Calculated properties

DFT (r2SCAN) run on SrMg4Zn (Pmma), neutral Zn vacancy, 48-atom cell finished: average outward movement of the atoms coordinating the defect site = -0.016 Å, greatest distance moved by any host atom = 0.240 Å
optB88-vdW run on tetragonal FeIr₃ intermetallic (P4/mmm) finished: electronic DOS in a window of about ±0.4 eV centered on the Fermi energy = 1.119 states/eV per atom, maximum local spin moment = 2.140 μB
HSEsol run on orthorhombic titanium telluride Ti₅Te (Cmmm), neutral oxygen interstitial defect (Oᵢ), supercell of 36 atoms finished: electronic DOS in a window of about ±0.4 eV centered on the Fermi energy = 0.745 states/eV per atom
r2SCAN+rVV10 run on trigonal rubidium lithium chromium bromide Rb₂LiCrBr₆(101̄0) (P3̄m1), 12.6 Å thick layer finished: specific surface energy = 0.19 J m-2
DFT (LDA) run on hexagonal yttrium indium tin carbide Y₄InSnC₂ (P6̄m2), neutral indium interstitial (Inᵢ), supercell of 32 atoms finished: electronic DOS in a window of about ±0.4 eV centered on the Fermi energy = 0.455 states/eV per atom
SG4 run on rhombohedral yttrium zirconium tantalum nitride Y₃Zr₃TaN₈ (R3̄m), hafnium on the zirconium site (Hf_Zr), substituted fraction x = 1/12 finished: electronic DOS in a window of about ±0.4 eV centered on the Fermi energy = 0.180 states/eV per atom
DFT (r2SCAN) run on tetragonal ordered Ta₂W₂.₅Mo₀.₅ (P4/mmm) finished: cell volume per atom = 16.6 Å3/atom
DFT (r2SCAN) run on WMn2Ga (Fm-3m), neutral Ga vacancy, 32-atom cell, from the pure elements (remark: doubtful) finished: E_form = 2.40 eV